- Na2AgAs (space group Cmcm, No. 63): r²SCAN+rVV10 elastic shear modulus 20 GPa, Young's modulus E 50 GPa
- Ti3Cr2Si3 (space group C2/m): DFT-r2SCAN elastic shear modulus 93 GPa, Young's modulus E 224 GPa
- CoPt3Sn4 (space group Cmce, No. 64): DFT-r2SCAN elastic shear modulus 49 GPa, Young's modulus E 130 GPa
- iron fluorosulfate (space group P4/n, No. 85): DFT-r2SCAN elastic shear modulus 56 GPa, Young's modulus E 136 GPa